Relaxed structures from a DFT study of the aqueous oxidation of the Ge-H bond of Ge(SiH3)3-H (a cluster model of SiGe) by H2O2 with NH3; 3 further explicit waters, its parts already together, one-step oxidation

They can include metastable forms and fragments. Learned potentials proposed many of the starting structures.

The reactants' complex (1 Ge, 21 H, 1 N, 5 O and 3 Si atoms, singlet), relaxed in B3LYP-D4 in a continuum of water:
31
pbc="F F F"
Si -2.008 2.229 1.809
Ge -1.106 1.059 -0.072
Si -2.636 -0.654 -0.737
Si -0.716 2.57 -1.883
H 0.231 0.426 0.358
O 0.974 -2.578 0.157
O 2.296 -2.63 0.732
N -0.466 -1.961 2.294
O 2.981 -0.033 0.963
O 1.068 -1.177 -2.194
O 2.684 0.918 -1.573
H -3.317 2.839 1.455
H -1.091 3.312 2.253
H -2.219 1.296 2.947
H -2.972 -1.538 0.411
H -2.076 -1.49 -1.829
H -3.893 -0.026 -1.222
H -1.978 3.283 -2.211
H -0.259 1.846 -3.096
H 0.31 3.581 -1.515
H 0.378 -2.339 0.97
H 2.554 -1.666 0.801
H -0.162 -2.489 3.115
H -1.468 -2.132 2.185
H -0.36 -0.969 2.523
H 2.284 0.404 1.476
H 2.913 0.368 0.059
H 1.01 -1.681 -1.344
H 1.423 -1.808 -2.838
H 3.496 0.878 -2.1
H 2.125 0.164 -1.894

The products' complex (1 Ge, 21 H, 1 N, 5 O and 3 Si atoms, singlet), relaxed in B3LYP-D4 in a continuum of water:
31
pbc="F F F"
Si 0.052 -0.895 3.163
Ge -0.838 -0.74 0.937
Si -3.18 -0.208 0.876
Si -0.238 -2.595 -0.458
H -0.137 1.553 0.68
O 0.032 0.696 0.155
O 3.172 -1.128 -2.224
N -0.425 2.939 1.577
O -0.702 1.056 -2.413
O 1.01 -0.48 -3.892
O 2.707 0.285 0.154
H 1.528 -1.049 3.093
H -0.269 0.338 3.927
H -0.528 -2.068 3.868
H -3.624 -0.025 -0.529
H -3.428 1.049 1.628
H -3.964 -1.307 1.497
H -0.518 -2.271 -1.879
H 1.202 -2.918 -0.3
H -1.048 -3.773 -0.055
H 1.728 0.454 0.165
H 2.411 -0.892 -2.801
H 0.232 3.033 2.356
H -1.363 2.927 1.985
H -0.354 3.797 1.025
H -0.43 0.964 -1.46
H -0.62 2.001 -2.609
H 1.32 0.061 -4.633
H 0.394 0.108 -3.386
H 3.01 -0.643 -1.384
H 2.867 -0.267 0.934
